Simulation summary

| Formula | Method | Remark | Thermochemical onset at 0 K [eV] |
|---|---|---|---|
| gas-phase ion-pair formation e⁻ + ZrCl2(OEt) → ZrCl2⁻ + OEt⁺ (rearranged) + e⁻ | CCSD(T)//ωB97X-D3(BJ) | not checked against measurements | 10.16 |